First-principles data

According to HSE, an O vacancy with added N near the interface of amorphous Al2O3 on amorphous InGaZn4O7 (0.2 Å into the amorphous Al2O3 from interface 1) (remark: one site in one model; includes a wider rearrangement of the stack; this method missed its lab check) has a trap energy ET − EV for the +2/+1 transition, with respect to the a-InGaZn4O7 valence band of 1.25 eV.
According to HISS, vacant O site near the boundary between non-crystalline HfO2 and non-crystalline InGaZn4O7 (z = 6.6 Å into a-InGaZn4O7 (z = 0 at interface 2), bonding neighbors: 1 Ga, 1 In, 2 Zn) (remark: one site in one model; a metastable level in HSE06; the glass itself may hold the carrier; the same calculation in HSE06 missed its lab check) has a trap energy ET − EV for the +1/0 transition, with respect to the a-InGaZn4O7 valence band of 2.66 eV.